Calculated properties

1. Na2ZrSe3 (space group C2/m, #12): DFT (r2SCAN) calculated band gap 1.69 eV
2. Mg4SSe3 (space group Pm-3m), +1.6% uniaxial strain along [110], other dimensions held: DSH calculated smallest direct gap 2.965 eV
3. CdPbS2 (space group R3m, #160), constrained to the CdHgS2 lattice: hybrid DFT (HSE06) mean distance to the nearest neighbour 2.537 Å, mean distance from the Pb site to its 4 nearest neighbours 2.700 Å
4. Mg4Mn4SnSi2Ge (space group I4mm, #107): PBEsol+SOC net magnetic moment 0.77 μB per atom
5. Mn2InC2 (space group Cmmm, #65): DFT (PBEsol) (remark: not the ground state) density of states within about 0.2 eV of the Fermi level 0.551 states/eV per atom, spin polarisation near the Fermi level -34.18 %, largest spin moment on one atom 2.802 μB
6. InAu2AsSe4 (space group P1): sX-LDA calculated band gap 1.05 eV
7. Cd2MgS3 (space group P6_3mc, #186): hybrid DFT (HSE06) volume 24.6 Å³ per atom
8. SnS (space group Cmc21), at 2 GPa: r2SCAN+rVV10 calculated smallest direct gap 1.063 eV [observed: SnS (orthorhombic, Pnma) at ambient pressure: smallest direct gap 1.3 eV (bulk)]